First-principles data

amorphous HfO2 on monolayer WSe2, Hf atom (bonded to 6 O at 2.06 to 2.29 Å and 1 Cl at 2.47 Å; bonded to the added Cl; 2.7 Å into the amorphous HfO2 from the interface) at an O dangling bond (backed by two Hf) with Cl in place of the O (charge 0; 0.9 Å into the amorphous HfO2 from the interface) in a stack
functional: HSE06 ΔSCF on HSE06+D3(BJ) geometries
remark: atoms' shifts narrowly missed their lab check; one small model of the interface; the frozen core made Hf's shifts 21% too large in test molecules
Hf 4f XPS peak shift toward higher binding energy from the average position inside the amorphous HfO2 before the defect is introduced: 0.04 eV

o-Hf0.5Zr0.5O2(100)/a-SiO2 heterostructure, Hf atom (bonded to 6 O at 2.03 to 2.22 Å; 2.1 Å from the defect's centre; 6.4 Å into the orthorhombic Hf0.5Zr0.5O2 from the interface) at an O vacancy (charge 0; 5.9 Å into the orthorhombic Hf0.5Zr0.5O2 from the interface) in a stack
functional: HSE06 ΔSCF
remark: atoms' shifts narrowly missed their lab check; one small model of the interface; the alloy is an ordered stand-in; the frozen core made Hf's shifts 21% too large in test molecules
Hf 4f BE shift with respect to the mean line of pristine o-Hf0.5Zr0.5O2: -0.62 eV

HfO2/nitrided SiO2 bilayer on a (001)-oriented silicon substrate, Hf atom (bonded to 3 O at 1.90 to 2.29 Å and 2 N at 2.05 to 2.22 Å; 0.5 Å into the amorphous SiO2 from the SiO2/HfO2 interface nearest the channel's lower face) in a stack
functional: HSE06 ΔSCF
remark: atoms' shifts narrowly missed their lab check; one small model of the interface; a final state kept from drawing electrons into an empty level; the frozen core made Hf's shifts 21% too large in test molecules; includes this model's interface dipole
core-level shift (CLS) of Hf 4f from its mean binding energy at interior sites of the amorphous HfO2: -0.56 eV

o-HfO2(100)/a-SiO2 heterostructure, Hf atom (bonded to 7 O at 2.00 to 2.30 Å; 3.0 Å from the defect's centre; 1.1 Å into the orthorhombic HfO2 from the interface) at interstitial H (charge +1; 1.4 Å into the amorphous SiO2 from the interface) in a stack
functional: PBEsol ΔSCF on HSE06 geometries
remark: atoms' shifts narrowly missed their lab check; one small model of the interface; the frozen core made Hf's shifts 21% too large in test molecules
Hf 4f core-level shift (CLS) referenced to the same atom in the defect-free cell: 0.56 eV
initial-state contribution to the Hf 4f core-level shift relative to the same atom without the defect: 0.59 eV
core-hole screening contribution to the Hf 4f shift with respect to the same atom in the absence of the defect: -0.03 eV